First-principles data

Crystal, Space group, System, Theory, Mask's difference in best focus between two pitches [nm], Contrast of the mask's dense lines [%]
AlRhRuZr, "F4̄3m, no. 216", gap: HSE06, "Meep, on r2SCAN", 9.1, 93.0